Compound & System & Functional & Remark & Formation energy at the most stable site (charge +1) [eV] & Formation energy at the most stable site (charge -1, counting only the hydride at -1) [eV] \\
\hline
interstitial H in amorphous InGaZnO4 (cooled at 270 K/ps) & 168-atom sample no. 8, Fermi level at the conduction band minimum, against ½H2 & HSE06 & a learned potential made the glass; not checked against measurements & -0.93 & 0.73 \\